Task: estimate the RPBE result for a lone Ti adatom at a B-type step edge on the Ti(0001) surface (remark: the same calculation in r2SCAN+rVV10 missed its lab check on barriers; functionals disagree on its spin).
Answer: terrace hopping barrier, upper terrace 0.023 eV, hop barrier for an adatom attached at the step's foot, moving along the step 0.156 eV, step-descent barrier by hopping, from the upper step edge 1.270 eV, Ehrlich–Schwoebel barrier for hopping (step-descent saddle energy minus terrace saddle energy) 1.130 eV, Ea for step descent by exchange (initial state at the upper step edge) 0.411 eV and saddle-point energy for step descent by exchange relative to the terrace-diffusion saddle point 0.270 eV

Q: What does r2SCAN+rVV10 give for a single Bi adatom at a B step (with a triangular microfacet) of Al(111) (remark: this method missed its lab check on barriers)?
A: The terrace hopping barrier, upper terrace is 0.158 eV, the hop barrier for an adatom attached at the step's foot, moving along the step is 0.525 eV, the step-descent barrier by hopping, from the upper step edge is 0.409 eV and the Ehrlich–Schwoebel barrier for hopping (step-descent saddle energy minus terrace saddle energy) is 0.086 eV.

Q: What does r2SCAN+rVV10 give for a single Ni atom adsorbed at the B step edge (triangular microfacet) of Pd(111) (remark: this method missed its lab check on barriers; the slab's magnetism may be an artefact)?
A: The terrace hopping barrier, upper terrace is 0.166 eV, the hop barrier for an adatom attached at the step's foot, moving along the step is 0.405 eV, the step-descent barrier by hopping, from the upper step edge is 0.769 eV, the Ehrlich–Schwoebel barrier for hopping (step-descent saddle energy minus terrace saddle energy) is 0.645 eV, the Ea for step descent by exchange (initial state at the upper step edge) is 0.207 eV and the saddle-point energy for step descent by exchange relative to the terrace-diffusion saddle point is 0.083 eV.

Q: What does RPBE give for a single Mo atom adsorbed at the B step edge (triangular microfacet) of Co(0001) (remark: the same calculation in r2SCAN+rVV10 missed its lab check on barriers; the search for paths was incomplete; a saddle lies slightly off the traced path)?
A: The terrace hopping barrier, upper terrace is 0.276 eV, the hop barrier for an adatom attached at the step's foot, moving along the step is 0.301 eV, the step-descent barrier by hopping, from the upper step edge is 0.757 eV, the Ehrlich–Schwoebel barrier for hopping (step-descent saddle energy minus terrace saddle energy) is 0.620 eV, the Ea for step descent by exchange (initial state at the upper step edge) is 0.124 eV and the saddle-point energy for step descent by exchange relative to the terrace-diffusion saddle point is -0.013 eV.

Q: What does r2SCAN+rVV10 give for the Sb monomer at an A step (square microfacet) on Ir(111) (remark: this method missed its lab check on barriers)?
A: The terrace hopping barrier, upper terrace is 0.352 eV, the hop barrier for an adatom attached at the step's foot, moving along the step is 0.745 eV, the step-descent barrier by hopping, from the upper step edge is 0.235 eV and the Ehrlich–Schwoebel barrier for hopping (step-descent saddle energy minus terrace saddle energy) is -0.130 eV.

Q: What does RPBE give for a single Cr atom adsorbed at a close-packed step of Rh(100) (remark: the same calculation in r2SCAN+rVV10 missed its lab check on barriers; functionals disagree on its spin)?
A: The terrace hopping barrier, upper terrace is 0.666 eV, the hop barrier for an adatom attached at the step's foot, moving along the step is 0.512 eV, the step-descent barrier by hopping, from the upper step edge is 0.949 eV, the Ehrlich–Schwoebel barrier for hopping (step-descent saddle energy minus terrace saddle energy) is 0.400 eV, the Ea for step descent by exchange (initial state at the upper step edge) is 0.615 eV and the saddle-point energy for step descent by exchange relative to the terrace-diffusion saddle point is 0.067 eV.

Q: What does RPBE give for a single Ti atom adsorbed at the B step edge (triangular microfacet) of Pt(111) (remark: the same calculation in r2SCAN+rVV10 missed its lab check on barriers; the adatom is metastable, as it's lower once it enters or rearranges the surface)?
A: The terrace hopping barrier, upper terrace is 0.211 eV and the Ehrlich–Schwoebel barrier for hopping (step-descent saddle energy minus terrace saddle energy) is 0.658 eV.

Q: What does r2SCAN+rVV10 give for a single Fe adatom at a close-packed step of Cu(100) (remark: this method missed its lab check on barriers)?
A: The terrace hopping barrier, upper terrace is 0.548 eV, the hop barrier for an adatom attached at the step's foot, moving along the step is 0.316 eV, the step-descent barrier by hopping, from the upper step edge is 0.949 eV, the Ehrlich–Schwoebel barrier for hopping (step-descent saddle energy minus terrace saddle energy) is 0.508 eV, the Ea for step descent by exchange (initial state at the upper step edge) is 0.522 eV and the saddle-point energy for step descent by exchange relative to the terrace-diffusion saddle point is 0.081 eV.

Task: estimate the GGA-PBEsol result for the Bi monomer at an A step (square microfacet) on Ag(111) (remark: the same calculation in r2SCAN+rVV10 missed its lab check on barriers).
Answer: terrace hopping barrier, upper terrace 0.070 eV, hop barrier for an adatom attached at the step's foot, moving along the step 0.354 eV, step-descent barrier by hopping, from the upper step edge 0.638 eV, Ehrlich–Schwoebel barrier for hopping (step-descent saddle energy minus terrace saddle energy) 0.500 eV, Ea for step descent by exchange (initial state at the upper step edge) 0.117 eV and saddle-point energy for step descent by exchange relative to the terrace-diffusion saddle point -0.021 eV

Q: What does r2SCAN+rVV10 give for a single Pd atom adsorbed at the B step edge (triangular microfacet) of Zn(0001) (remark: this method missed its lab check on barriers; the adatom is metastable, as it's lower once it enters or rearranges the surface)?
A: The terrace hopping barrier, upper terrace is 0.265 eV, the hop barrier for an adatom attached at the step's foot, moving along the step is 0.140 eV, the step-descent barrier by hopping, from the upper step edge is 0.419 eV, the Ehrlich–Schwoebel barrier for hopping (step-descent saddle energy minus terrace saddle energy) is 0.486 eV, the Ea for step descent by exchange (initial state at the upper step edge) is 0.006 eV and the saddle-point energy for step descent by exchange relative to the terrace-diffusion saddle point is 0.074 eV.

Q: What does r2SCAN+rVV10 give for a single Sb adatom at a B step (with a triangular microfacet) of Au(111) (remark: this method missed its lab check on barriers)?
A: The terrace hopping barrier, upper terrace is 0.134 eV, the hop barrier for an adatom attached at the step's foot, moving along the step is 0.445 eV, the step-descent barrier by hopping, from the upper step edge is 0.704 eV, the Ehrlich–Schwoebel barrier for hopping (step-descent saddle energy minus terrace saddle energy) is 0.385 eV, the Ea for step descent by exchange (initial state at the upper step edge) is 0.224 eV and the saddle-point energy for step descent by exchange relative to the terrace-diffusion saddle point is -0.094 eV.